{"formula": "F-terminated monoclinic HfO2(001) (7.6 bridging F/nm²)", "case": "surface Hf atom (bonded to 4 O and 2 F, and to N of the adsorbate; 0.9 Å below the adsorbate-free surface's top heavy atom) beside reacted trisilylamine (split into H6NSi2 (on Hf) and SiH3 (on O)), surface concentration Γ = 0.95 nm⁻²", "xc": "r2SCAN ΔSCF on r2SCAN+rVV10 geometries", "remark": "its lab check passed, but had no case like this; one of several forms of this termination; the surface is metastable, as it has a lower form; other products may be lower; less sure for a transition metal in a compound", "Hf 4f7/2 chemical shift referenced to the substrate's own Hf 4f7/2 line [eV]": 0.27, "Hf 4f7/2 BE shift from the substrate line (initial-state part only) [eV]": 0.17, "final-state contribution to the Hf 4f7/2 core-level shift relative to the substrate peak [eV]": 0.10}